DFT results

crystal & system & theory & net spin moment of the cell [μB] & largest spin moment on one atom [μB] & largest orbital moment on one atom, in size [μB] \\
\hline
scheelite lutetium vanadate & substitutional strontium impurity at the vanadium site, 1-in-8 replacement & PBEsol+SOC & 2.988 & 0.384 & 0.017 \\